First-principles data

When O-vacancy defect near the interface of an amorphous Al2O3 film on amorphous In3GaZn2O8 (1.3 Å into the a-Al2O3 from interface 1) is calculated with DFT-r2SCAN (remark: one site in one model; shallow levels aren't counted; a nearby site is lower; a lower state of another sort isn't counted; a lower structure may be missing), the lowest-formation-energy charge state across the whole amorphous In3GaZn2O8 band gap is 2 e.
When O-vacancy defect near the interface of an amorphous HfO2 film on amorphous In3GaZn2O8 (site in the amorphous HfO2 film, 4.4 Å off interface 1, CN = 3 (Hf)) is calculated with HISS (remark: one site in one model; shallow levels aren't counted; the defect moves or rebonds away from this site; a lower structure may be missing), the lowest-formation-energy charge state across the whole amorphous In3GaZn2O8 band gap is 2 e.